Calculated properties

1. InMnVH6 (space group P312): HSE06 (remark: doubtful) theoretical Eg 0.9 eV
2. Ti3Pb (space group P6_3/mmc, No. 194): r2SCAN+rVV10 cell volume per atom 18 Å^3/atom
3. CsHF (space group C2/m, No. 12), -1.5% [100] uniaxial strain: PBEsol cell volume per atom 23 Å^3/atom
4. Cs4TeHI (space group I4mm, No. 107): r2SCAN conduction-band effective mass 0.41 mₑ
5. LaOsSi3 (space group I4mm, No. 107): PET-OMat-S (machine-learned potential) softest optical mode frequency at q = 0 (negative if unstable) 111.8 cm-1
6. TiVGe (space group I4/mmm, No. 139): LDA (remark: doubtful: it includes the strain energy of another functional's geometry) energy relative to the P4/nmm phase 1.64 meV per atom
7. Hg3In3As2PSe3 (space group Cm), +4.5% biaxial strain in the (010) plane: optPBE-vdW theoretical Eg 0.0 eV
8. Hg3Zn2Se5 (space group Imm2): HSE06 theoretical Eg 0.6 eV